TS2 of the aqueous Si(OH)3-NHSiH3 + H2O reaction assisted by HF (Si–N cleavage, cluster model of SiN_x), 3 further explicit waters, etchant at 1 mol/L, associative path; at this point: Si-N breaks and H transfer | ωB97M-V/SMD//B3LYP-D4 | Si-N Wiberg bond order (bond to the leaving group) 0.20 | intrinsic atomic orbital charge on the central Si 1.89 e | intrinsic atomic orbital charge on the leaving N -0.97 e
Ru (No. 194), pure shear stress on the (11-22) plane in the [11-2-3] direction | r2SCAN (remark: not checked against measurements) | engineering shear strain at the peak stress 17.5 %
Os(0001) substrate with a pseudomorphic Au coating, 1 atomic layer | r²SCAN+rVV10 | work function 5.26 eV | shortest distance from the first layer to substrate Os 2.92 Å | Bader charge per atom of the first layer -0.11 e | magnitude of the top layer's Hirshfeld spin moment per atom 0.00 μB | top layer's d-band centre relative to the Fermi level -4.19 eV
V_O–2F complex near the interface of a-HfO2 on a-SiO2, d_int = 1.2 Å (in a-HfO2, from interface #1) | HISS (remark: one site in one model; a nearby site is lower; a lower state of another sort isn't counted; a lower structure may be missing; includes a wider rearrangement of the stack; not checked against measurements) | passivation reaction energy (negative if exothermic) exchanging atoms with F2 molecules (Fermi level at mid-gap of amorphous HfO2) -8.52 eV | passivation reaction energy (negative if exothermic) from 2 HF, releasing H2 (Fermi level at mid-gap of amorphous HfO2) -2.44 eV